In0.3125Ga0.6875As0.125Sb0.875/In0.5Al0.5As0.5Sb0.5 heterojunction, coherently strained to (001)-oriented GaSb by HSE06 + spin-orbit coupling => conduction-band offset (second layer minus the first layer) 0.203 eV, valence-band offset (first layer minus the second layer) 0.498 eV, calculated Eg(first layer) 0.333 eV, calculated Eg(second layer) 1.03 eV
Zn4TeS3 in I-42m by DFT (r2SCAN) => misfit strain for the best simple symmetry-preserving match to GaAs(001) 1.6 %
P6/mmm HfB2 (10-11)/F-43m AlP (110) interface by r2SCAN+rVV10 with HSE06 band edges (remark: this method failed a lab check: a barrier's change between two metals on one substrate) => n-type SBH 0.566 eV, p-type SBH 1.70 eV
Fm-3m BaF2(111) on Cmc21 Rb2S3(110) by r2SCAN+rVV10 with HSE06 band edges => valence-band offset (film minus the substrate) -4.73 eV, conduction-band offset (film minus the substrate) 1.71 eV
β-(InxGa1−x)2O3 (x = 0.125)/β-(AlxGa1−x)2O3 (x = 0.625) heterojunction, coherently strained to (001)-oriented β-Al0.25Ga1.75O3 by a dielectric-dependent hybrid + spin-orbit coupling => conduction-band offset (second layer minus the first layer) 1.29 eV, calculated Eg(first layer) 4.90 eV, calculated Eg(second layer) 6.41 eV
AlN/AlxGa1−xN (x = 0.375) heterojunction, coherently strained to (0001)-oriented GaN by HSE06 + spin-orbit coupling (remark: this method failed a lab check: barrier for holes) => valence-band offset (first layer minus the second layer) -0.255 eV
LaAlO3 (10−10) (rhombohedral perovskite structure) covered by Nb (110) by r2SCAN+rVV10 => interfacial separation 1.46 Å
Fm-3m BaTe(100) on R-3m MgCN2(01-12) by r2SCAN+rVV10 with HSE06 band edges => valence-band offset (film minus the substrate) 1.44 eV, conduction-band offset (film minus the substrate) -1.55 eV
R-3c NdAlO3 (11-20)/I4/mcm Ba3SiO5 (112) by r2SCAN+rVV10 with HSE06 band edges (remark: 4f levels left out) => valence-band offset (film minus the substrate) -2.05 eV, conduction-band offset (film minus the substrate) -1.31 eV
Fm-3m Ag (110)/Cmc21 BaMgF4 (010) interface, fit 2 by r2SCAN+rVV10 with HSE06 band edges (remark: this method failed a lab check: a barrier's change between two metals on one substrate) => n-type SBH 2.88 eV, p-type SBH 6.58 eV
Cmcm HfSi2 (010)/P63mc AlN (11-20) interface by r2SCAN+rVV10 with HSE06 band edges (remark: this method failed a lab check: a barrier's change between two metals on one substrate) => n-type SBH 2.18 eV, p-type SBH 3.46 eV
LaGaO3/BaxSr1−xTiO3 (x = 0.5) heterojunction, coherently strained to (001)-oriented Ba0.5Sr0.5TiO3 by a dielectric-dependent hybrid + spin-orbit coupling (remark: this method failed a lab check: barrier for electrons) => conduction-band offset (second layer minus the first layer) -1.98 eV
tetragonal Ti5Ru6Bi2 intermetallic in I4/mmm, no. 139 by DFT (r2SCAN) (remark: with spin-orbit coupling) => energy relative to competing phases 59 meV atom⁻¹
Imma Zn2SnO4 (001) [spinel (100)]/Fm-3m LaP (100) by r2SCAN+rVV10 with HSE06 band edges => valence-band offset (film minus the substrate) -2.84 eV, conduction-band offset (film minus the substrate) -0.0999 eV
OsTi electrode on HfSiO4 by r2SCAN with HSE06 band edges (remark: a learned potential made the glass; doubtful) => p-type SBH 4.76 eV
Fm-3m Pt (111)/Pmc21 AlGaN2 (110) [wurtzite (10-10)] interface, fit 2 by r2SCAN+rVV10 with HSE06 band edges (remark: this method failed a lab check: a barrier's change between two metals on one substrate) => n-type SBH 2.49 eV, p-type SBH 1.90 eV
film of Fm-3m Ir (111) on P63/mcm Zr5Si3 (0001) by r2SCAN+rVV10 => work of separation (WoS) 4.62 J m⁻², shortest interfacial contact distance 2.33 Å, contact potential difference Φ(film) − Φ(substrate) 1.59 eV
cubic erbium trialuminide (ErAl3) in Pm-3m, no. 221 by DFT (r2SCAN) => bulk modulus B 86 GPa
film of Fm-3m MgO (100) on Pn-3m Cu2O (110) by r2SCAN+rVV10 => shortest interfacial contact distance 2.10 Å
film of Fm-3m Au (110) on F-43m InP (110) by r2SCAN+rVV10 => shortest interfacial contact distance 2.34 Å, dipole-induced potential shift at the interface 0.411 eV
P63/mmc Mg(0001) on Fm-3m K2Te(111) by r2SCAN+rVV10 => shortest interfacial contact distance 2.90 Å, dipole-induced potential shift at the interface 1.37 eV
orthorhombic magnesium iridium boride Mg2Ir2B in Immm, no. 71 by DFT (r2SCAN) => atomic volume 14.4 Å³/atom
MgPt electrode on Al2O3 by DFT (r2SCAN) (remark: a learned potential made the glass) => work function of the separated electrode 3.43 eV, unrelaxed work of separation 1.95 J m⁻²
Cmcm Pd3S(110) on Pnma NiSi(111) by r2SCAN+rVV10 => work of separation (WoS) 3.56 J m⁻², shortest interfacial contact distance 2.20 Å, contact potential difference Φ(film) − Φ(substrate) 0.456 eV